First-principles data

1. cubic yttrium copper aluminum oxide YCu3Al4O12 [Im-3, #204]: DFT-r2SCAN volume per atom 9.0 Å³ per atom
2. tetragonal intermetallic Cr2PtAu [I4/mmm, #139]: DFT-PBE volume per atom 15.1 Å³ per atom
3. monoclinic barium strontium tin oxide BaSrSnO4 [C2/m, #12]: DFT-r2SCAN volume per atom 15.7 Å³ per atom
4. trigonal intermetallic Na2Pt2In [P-3m1, #164]: DFT-r2SCAN volume per atom 21.5 Å³ per atom
5. Y3MnAl3Ge2 [P-62m]: DFT-PBE volume per atom 19.8 Å³ per atom
6. monoclinic Mg2As2O5 [C2/c, #15]: DFT-PBE volume per atom 17.1 Å³ per atom
7. rhombohedral beryllium thorium oxide BeThO3 [R-3c, #167]: DFT-r2SCAN volume per atom 13.6 Å³ per atom
8. monoclinic PbSiSe3 [P2_1/c, #14]: r2SCAN+rVV10 volume per atom 27.9 Å³ per atom